Calculated properties

We ran GFN1-xTB (tight binding) on SC16 AsGa (Pa-3) (+2% uniaxial strain along [001]) and found that its strain energy is 2.317 meV atom⁻¹ and its uniaxial tensile stress (negative in compression) is 1.669 GPa.
We ran rVV10 on In2S4Te (C2/m) (-1.5% biaxial strain in the (001) plane) and found that its strain energy is 1.785 meV atom⁻¹ and its average in-plane stress (σxx + σyy)/2 (tensile > 0) is -0.724 GPa.
We ran r2SCAN+D3(BJ) on 2H-Se2W (P6_3/mmc) (+1.5% biaxial strain in the (0001) plane) and found that its strain energy is 6.602 meV atom⁻¹ and its average in-plane stress (σxx + σyy)/2 (tensile > 0) is 3.428 GPa.
When zinc-blende GaN (F-43m) (-2% biaxial strain in the (110) plane) is calculated with PET-MAD-S 1.6 (machine-learned potential), the strain energy is 12.05 meV atom⁻¹ and the average in-plane stress (σxx + σyy)/2 (tensile > 0) is -8.690 GPa.